Computed values

| Crystal | Symmetry | Functional | Volume [A^3/atom] |
|---|---|---|---|
| ScTaS4 | P2/c | r²SCAN+rVV10 | 20.9 |
| TiInSnB | P-3m1 | DFT (r2SCAN) | 17.6 |